DFT results

DFT-r2SCAN gives Ag₃SbO₄ (No. 91) a lowest phonon frequency ω_min across Γ (acoustic modes excluded) and the cell-doubling q-points from r2SCAN of -23 cm⁻¹.